DFT results

Formula; Symmetry; Case; Functional; Unrelaxed formation energy E_f [eV]; Total magnetic moment change ΔM [μ_B]
AgZnCr4Se8; F-43m; neutral Cr vacancy, Cr-rich; DFT-r2SCAN; 4.39; -5.6